Simulation summary

Task: estimate the r²SCAN result for In2AlPSb2 (I-4m2).
Answer: electron band mass 0.07 m_0

Q: What does mBJ give for orthorhombic ordered Sn₀.₇₅Ge₀.₂₅O₂ (#47) (under +1.5% shear between [001] and [010])?
A: The electron band mass is 0.24 m_0.

Task: estimate the DFT-LDA result for cubic Sr₂HfGeO₆ (#225) (remark: doubtful).
Answer: electron band mass 0.36 m_0

Q: What does RPBE give for orthorhombic BaSnHf₂O₆ (#25)?
A: The electron band mass is 0.90 m_0.

Q: What does optB88-vdW give for orthorhombic hafnia (HfO₂) (#60)?
A: The electron band mass is 1.03 m_0.

Task: estimate the GGA-PBEsol result for trigonal Sc₃Al₂InN₆ (#157) (same cell size and shape as Ga₃Al₂InN₆).
Answer: electron band mass 0.36 m_0

Task: estimate the PBE+D3(BJ) result for rhombohedral ordered In₁.₅Ga₀.₅S₃ (#146).
Answer: electron band mass 0.07 m_0

Q: What does WC give for Lu2TaNbO8 (P2)?
A: The electron band mass is 3.78 m_0.

Task: estimate the GGA-PBEsol result for ZrSiO4 (Cmmm) (at 3 GPa).
Answer: electron band mass 0.59 m_0

Task: estimate the RPBE result for orthorhombic Sc₂PbHfO₆ (#31).
Answer: electron band mass 2.89 m_0

Task: estimate the optB88-vdW result for an atomically thin sheet of ordered Hf₀.₅Zr₀.₅Si₀.₅Ge₀.₅Te₄ (uniaxial ε = +1% along the shortest lattice translation).
Answer: electron band mass 0.39 m_0

Task: estimate the GGA-PBEsol result for tetragonal ordered CdS₀.₆Se₀.₄ (#119).
Answer: electron band mass 0.08 m_0

Q: What does GGA-PBE give for ScIn2AlO6 (Cm) (+1% uniaxial strain along [100], other dimensions held)?
A: The electron band mass is 0.31 m_0.

Task: estimate the GGA-PBE result for monoclinic CdAlS₂Cl (#10) (at 4.5 GPa).
Answer: electron band mass 0.27 m_0

Q: What does LAK give for monoclinic ordered In₀.₁₂₅Ga₀.₇₅Al₀.₁₂₅N (#8)?
A: The electron band mass is 0.21 m_0.

Task: estimate the GGA-PBE result for c-sodium thioantimonate (at 0.5 GPa) (remark: doubtful).
Answer: electron band mass 0.81 m_0

Q: What does GGA-PBEsol give for LiSbHf2O6 (I-42m) (at 4 GPa)?
A: The electron band mass is 0.47 m_0.

Q: What does GGA-PBEsol give for cubic Cs₂RbAsBr₆ (#225)?
A: The electron band mass is 0.46 m_0.

Q: What does r²SCAN give for monoclinic ordered Cd₀.₂₅Zn₀.₇₅Se₀.₅Te₀.₅ (#6) (+2.4% (001) biaxial strain)?
A: The electron band mass is 0.10 m_0.

Task: estimate the GGA-PBE result for MgZn5O6 (Cm) (+0.8% biaxial strain in the (001) plane).
Answer: electron band mass 0.18 m_0

Q: What does r2SCAN+rVV10 give for monoclinic manganese bromide (MnBr₂) (#12) (-0.8% (001) biaxial strain) (remark: doubtful)?
A: The electron band mass is 1.65 m_0.

Q: What does GGA-PBEsol give for an atomically thin sheet of VReS₄ (in-plane ε_xx = ε_yy = -1%)?
A: The electron band mass is 0.63 m_0.

Task: estimate the rev-vdW-DF2 result for hexagonal ordered Sn₀.₅Si₀.₅C (#187).
Answer: electron band mass 0.32 m_0

Task: estimate the GGA-PBEsol result for orthorhombic MgZn₂O₃ (#36).
Answer: electron band mass 0.23 m_0